* RaBaTe6 (P-4, #81): HSEsol+SOC (remark: doubtful: it includes the strain energy of another functional's geometry) E_mix (ref. RaTe3 and BaTe3, both P-421m) 0.259 meV atom⁻¹
* CuNiCa (Imma, #74): AM05 (remark: doubtful: it includes the strain energy of another functional's geometry) heat of formation -0.11 eV/atom